1. Hf2 N2 O1 (P1): r²SCAN mean Bader basin volume (Hf) 10.7 Å³, mean Bader basin volume (O) 13.1 Å³, mean Bader basin volume (N) 14.5 Å³
2. C$_{14}$H$_{16}$O$_{4}$ (P$\bar{1}$): r2SCAN+rVV10 volume 8.6 Å³/atom
3. Ca1 O11 P4 (P2$_{1}$/c): r²SCAN bulk modulus 31 GPa
4. Ti2 W1 Zn1 (P4/mmm): r²SCAN mean Bader basin volume (Ti) 10.8 Å³, mean Bader basin volume (W) 22.6 Å³, mean Bader basin volume (Zn) 18.8 Å³